Calculated properties

Ti5AlC3H (space group R3m, No. 160)
functional: r²SCAN
volume per atom: 11.6 A^3/atom

CaNi2Si (space group Cmcm, No. 63)
functional: r²SCAN
theoretical density: 4.62 g/cm^3
formation energy with respect to competing phases: 39 meV/atom
E_coh: 4.52 eV/atom
electronic density of states at the Fermi level N(E_F): 0.37 per eV per atom